cubic Co3Ni (Pm-3m) (at 1.5 GPa) was studied in DFT-r2SCAN, where its lowest optical phonon at the zone centre (negative if imaginary) equals 189.7 cm⁻¹.